Calculated properties

1. hexagonal YCu2Zn3 [P6/mmm], Pt at the Cu position, 1 in 12: DFT-HSE06 DOS within ~0.4 eV of EF 0.398 states/eV per atom
2. tetragonal TiNbRu6 [P4/mmm], neutral Ru vacancy (next to 4 Nb and 8 Ru), 32-atom cell: DFT-PBEsol DOS within ~0.4 eV of EF 1.160 states/eV per atom
3. orthorhombic Ni8Sn2Sb [Immm], neutral Ni vacancy (10-fold site), 33-atom cell: DFT-HSE06 DOS within ~0.4 eV of EF 0.451 states/eV per atom
4. tetragonal Rh3Al [P4/mbm], neutral Rh vacancy (13-fold site), 32-atom cell: r²SCAN+SOC DOS within ~0.4 eV of EF 0.848 states/eV per atom
5. YSi3 [I4/mmm], Ru substituting for Y (17-fold site), 1 in 8: DFT-r2SCAN DOS within ~0.4 eV of EF 0.334 states/eV per atom
6. damiaoite (PtIn2), Li at the In position, 1 in 16: DFT-PBEsol DOS within ~0.4 eV of EF 0.385 states/eV per atom
7. orthorhombic Hf2V2SiGe [Cmcm]: DFT-PBEsol (remark: doubtful: it relaxed to a cell whose proportions differ from the given one's by over 8%) DOS within ~0.4 eV of EF 0.578 states/eV per atom, excess enthalpy over a mechanical mixture of I4/mmm HfVGe and I4/mmm HfVSi 0.815 meV per atom
8. orthorhombic Ba2CuGe3 [Fmmm]: HSE12 DOS within ~0.4 eV of EF 0.173 states/eV per atom
9. tetragonal UPS [P4/nmm]: DFT-r2SCAN DOS within ~0.4 eV of EF 0.831 states/eV per atom, spin polarisation near the Fermi level 79.82 %, largest local spin magnetic moment μ_spin 2.417 μB [lab value: ordered moment = 1.6 μB (ZrSiS type, for U)]
10. orthorhombic TaRuP [Pnma], Ir at the Ru position, 1 in 8: DFT-HSE06 DOS within ~0.4 eV of EF 0.218 states/eV per atom
11. hexagonal Ca2Ni12P7 [P-6], Te at the P position (9-fold site), 1 in 14: r²SCAN+SOC (remark: doubtful: the average over energy may be far from the value at the Fermi level itself, and can even change the other way) DOS within ~0.4 eV of EF 0.527 states/eV per atom
12. SrScPt2In [I-4m2], neutral Sc vacancy, 25-atom cell: DFT-PBEsol DOS within ~0.4 eV of EF 0.597 states/eV per atom
13. tetragonal Ir5GaAl4 [P4/mmm], neutral Ir vacancy (site 2 of 3), 40-atom cell: DFT (LDA) DOS within ~0.4 eV of EF 0.258 states/eV per atom
14. tetragonal Sr2Pt4NiSi3 [P-4m2]: HSEsol DOS within ~0.4 eV of EF 0.480 states/eV per atom
15. tetragonal FeNi2S4 [I41/amd]: DFT-r2SCAN DOS within ~0.4 eV of EF 0.523 states/eV per atom
16. hexagonal Zr5NiSb3 [P63/mcm], Zn at the Ni position, 1 in 4: DFT-r2SCAN DOS within ~0.4 eV of EF 0.581 states/eV per atom
17. cubic Cu3AsSe4 [P-43m], Si at the As position, 1 in 8: DFT-r2SCAN DOS within ~0.4 eV of EF 0.432 states/eV per atom
18. orthorhombic Ti3Fe4P4 [Immm], Mn at the Ti position (6-fold site), 1 in 9: GAM (remark: doubtful: the cells may be in different spin or electronic states, so their differences needn't come from the stated change) DOS within ~0.4 eV of EF 0.784 states/eV per atom, spin polarisation near the Fermi level -17.62 %, M_tot per cell 10.11 μB
19. tetragonal La4Ni3Bi8 [P-4m2]: DFT-PBEsol DOS within ~0.4 eV of EF 0.685 states/eV per atom
20. tetragonal Hf4Mn2Ir4NiPtAl4 [I-42m]: DFT-r2SCAN DOS within ~0.4 eV of EF 0.400 states/eV per atom, excess enthalpy over a mechanical mixture of P-4m2 Hf2MnIr2NiAl2 and P-4m2 Hf2MnIr2PtAl2 -0.307 meV per atom
21. Ti3Rh2In3 [P-62m], neutral B interstitial, 24-atom cell: DFT-HSE06 DOS within ~0.4 eV of EF 0.453 states/eV per atom
22. VIr2Zn [P4/mmm]: r²SCAN+SOC DOS within ~0.4 eV of EF 0.715 states/eV per atom
23. monoclinic Ir3Cu [C2/m], neutral Cu on the Ir site (next to 4 Cu and 8 Ir), 36-atom cell: DFT-r2SCAN DOS within ~0.4 eV of EF 0.889 states/eV per atom
24. Ti3NbGe5Si3 [P2], neutral Si vacancy (next to 5 Ge, 1 Nb, 4 Si and 4 Ti), 36-atom cell: DFT-HSE06 DOS within ~0.4 eV of EF 0.314 states/eV per atom
25. tetragonal Pt2NiZn [I4/mmm], Ir at the Pt position, 1 in 16: DFT-PBEsol DOS within ~0.4 eV of EF 0.920 states/eV per atom, spin polarisation near the Fermi level -33.95 %, M_tot per cell 7.91 μB, largest local spin magnetic moment μ_spin 0.677 μB
26. FeSi [Pm-3m], Ir substituting for Si, 1 in 16: DFT-PBEsol DOS within ~0.4 eV of EF 0.612 states/eV per atom
27. tetragonal CoNiCu3Al5 [P4mm], Ga at the Al position (site 5 of 5), 1 in 20: DFT-r2SCAN DOS within ~0.4 eV of EF 0.201 states/eV per atom, spin polarisation near the Fermi level 8.57 %, M_tot per cell 2.849 μB, largest local spin magnetic moment μ_spin 0.864 μB
28. rhombohedral WCo4NiSi9 [R3m], neutral Co vacancy (site 1 of 4), 45-atom cell: optB88-vdW DOS within ~0.4 eV of EF 0.337 states/eV per atom
29. MgNi4As2 [P42/mnm], neutral As vacancy, 28-atom cell: rSCAN DOS within ~0.4 eV of EF 0.609 states/eV per atom
30. rhombohedral Zr2MoFe3 [R-3m], Nb at the Zr position, 1 in 12: DFT-PBEsol (remark: doubtful: it relaxed to a cell whose proportions differ from the given one's by over 8%) DOS within ~0.4 eV of EF 1.034 states/eV per atom, M_tot per cell 0.027 μB, largest local spin magnetic moment μ_spin 1.140 μB
31. Sc3Pd12Sb [P4/mmm], neutral Pd vacancy (site 5 of 5), 32-atom cell: r²SCAN+SOC DOS within ~0.4 eV of EF 0.466 states/eV per atom
32. Nb3V2N5 [P-6m2], As substituting for N (next to 3 Nb and 3 V), 1 in 20: DFT-r2SCAN DOS within ~0.4 eV of EF 0.193 states/eV per atom